β-Ga2O3(010), hydroxylated, terminal OH 5.8 nm⁻², bridging OH 5.8 nm⁻², reaction OH* + aniline → NHPh* + H2O (surface group's replacement), 1.37 nm² simulation cell
functional: ωB97M-V//r²SCAN+rVV10
remark: not checked against measurements; a higher saddle may lie on the way; the barrier may be largely the molecule's release from another site
activation barrier from the adsorbed state: 1.13 eV
transition state energy with respect to the isolated reactants: -0.21 eV
barrier for the back reaction of the adsorbed products: 0.15 eV
overall activation energy, largest rise from any state to a later one, with desorption included: 1.50 eV

hydroxyl-terminated α-Al2O3(0001) (15.3 μ-OH/nm²), band of the bend of OH bonded to two Al (the 2nd highest in wavenumber of 3 such; 2 modes per cell) at the reacting site before the step O-H* + MoCl5 → O-MoCl4* + HCl, slab model with a cell area of 1.4 nm²
functional: GGA-PBEsol
remark: not checked against measurements; less sure, as it couples to atoms that were held; rough, from few k-points
infrared band strength per cell, summed over the two in-plane axes: 240 km/mol

an isolated pair of neutral Cu and Y atoms, lowest electronic state found, spin-unrestricted
functional: scalar-relativistic r²SCAN
remark: spin-contaminated, so the true ground state's may differ
net unpaired electron count at an internuclear distance of 2.2 Å: 0.00

Si(111):H (1 H per top Si), etch step (*Si)GeH2F + H(g) → *Si• + GeH3F(g) (H• breaking the last Ge-Si back bond, from the Ge side), lateral cell size: 1.15 nm²
functional: HSE06-D3(BJ)//r²SCAN+rVV10
remark: this method missed its lab check on barriers; no saddle was found; semilocal DFT tends to lower or remove radicals' barriers
overall activation energy (maximum energy rise from any state to any later state, desorption included): 0.32 eV